According to hybrid DFT (HSE06), Mg substituting for Zn complexed with Cu substituting for Zn in ZnO (zinc monoxide) (charge 0, spin 1/2, about C1 symmetry, nucleus: Zn with 4 O at 1.96 to 1.99 Å, 3.17 Å from the atom with the most spin) has a quadrupole coupling eQVzz/h of ⁶⁷Zn of 4.94 MHz, a field-gradient asymmetry η of 0.14, a net spin on the atom (in its Voronoi cell) of 0.001 electrons and a net d spin on the atom (in its PAW sphere) of 0.001 electrons.